| Compound | Space group | Case | Functional | Specific surface energy [J/m²] |
|---|---|---|---|---|
| LaCo2AsN | Cmcm | (0 0 1) surface plane, terminated by half a plane of LaAs, with Co beneath | r2SCAN | 1.29 |
| α-PbAlO(BO3) | - | (0 0 1) surface plane, O-terminated, with Pb, B, 2 O, O and 2 Al beneath | r2SCAN | 1.16 |